We ran HSE06 hybrid DFT on Au on Si's site in β-Si3N4 (space group P63/m) (charge 0, spin 1/2, about C1 symmetry, nucleus: Si with 4 N at 1.69 to 1.74 Å, 1.69 Å from the atom with the most spin, the higher in isotropic coupling's size of 2 such) (remark: the ground state is unsure) and found that its spin-up minus spin-down electron count in the atom's Voronoi cell is 0.005 electrons, its l = 0 projected spin population in the atom's PAW sphere is -0.001 electrons, its integrated p spin density inside the atomic PAW sphere is -0.001 electrons and its N_d↑ − N_d↓ in the atom's PAW sphere is 0.006 electrons. We ran PBEsol on HSE06 geometries on Co on Si's site in diamond cubic Si (space group Fd-3m) (charge 0, spin 1/2, about C3v symmetry, nucleus: Si with 1 Co at 2.31 Å and 3 Si at 2.35 Å, 2.31 Å from the atom with the most spin) (remark: not fully relaxed; another electronic state than HSE06's; may be spin-contaminated) and found that its spin-up minus spin-down electron count in the atom's Voronoi cell is 0.134 electrons. We ran DD-PBE0 on HSE06 geometries on a Cu interstitial defect in monoclinic hafnium oxide (charge +2, spin 1/2, about Ci symmetry, nucleus: Hf with 7 O at 2.02 to 2.29 Å, 3.29 Å from the atom with the most spin, mean of 2 alike) and found that its spin-up minus spin-down electron count in the atom's Voronoi cell is 0.001 electrons. When a substitutional O impurity at the C site neighboring the Si vacancy in zinc-blende silicon carbide (3C polytype, charge 0, spin 1, about C3v symmetry, nucleus: Si with 4 C at 1.83 to 1.91 Å, 1.83 Å from the atom with the most spin, mean of 6 alike) is calculated with r2SCAN on HSE06 geometries, the spin-up minus spin-down electron count in the atom's Voronoi cell is 0.007 electrons. We ran r2SCAN on HSE06 geometries on a substitutional Cr impurity at the Si site in low quartz (silica) (charge -2, spin 2, about C2 symmetry, nucleus: Cr with 4 O at 1.97 to 1.98 Å, part of the defect and with the most spin) and found that its spin-up minus spin-down electron count in the atom's Voronoi cell is 3.635 electrons.